compound & system & theory & remark & result \\
\hline
C on Si's site near the interface of SiO2 on 4H-SiC(1-100) & 2.0 Å into the 4H-SiC from interface 1, at a site bonded to 4 C & HSE06 & one site in one model; includes a wider rearrangement of the stack; this method missed its lab check & effective correlation energy U_eff at charge state +1 1.36 eV \\
α-cristobalite SiO2(101) slab with single (Q3) silanols at a coverage of 4.9 nm⁻² & C atom (in C9H24HfN3O3; bonded to 2 H, N and C; one of 2 alike) of the adsorbed product of the step O-Hf(NEtMe)3* + O3 → O-Hf(NEtMe)2(NMeCHMe-OOOH)* (earlier: Hf(NEtMe)4 binds at O-H and loses NEtMe as HNEtMe), coverage 0.61 per nm² & r2SCAN ΔSCF on r2SCAN+rVV10 geometries & not checked against measurements; the product may have lower forms & C 1s CLS relative to C bonded to 2 H, one N and one C in an isolated Hf(NEtMe)4 molecule -0.08 eV; initial-state part of the C 1s shift (relative to C bonded to 2 H, N and C in gaseous Hf(NEtMe)4) 0.45 eV; final-state (screening) part of the C 1s shift (relative to C bonded to 2 H, N and C in gaseous Hf(NEtMe)4) -0.53 eV \\
tungsten silicide & (2 1 -1) surface plane, C11b structure, unreconstructed, vicinal to (110), second lowest-energy edge termination in PBEsol at midway chemical potentials, whose least coordinated atom is Si with 5 neighbours, with 1 more Si atom per period than the crystal and its terraces would have & LDA on rescaled PBEsol geometries & not checked against measurements & workfunction 5.22 eV \\
amorphous mixed oxide of indium, gallium and zinc in the atomic proportions 2:2:1 & O atom (bonded to 2 Ga and 1 Zn at 1.84 to 1.95 Å), defect-free, quenched sample 8 & r2SCAN & such values missed their lab check; a learned potential made the glass & ¹⁷O NMR quadrupolar coupling parameter C_Q 5.13 MHz; quadrupole asymmetry parameter η 0.51 \\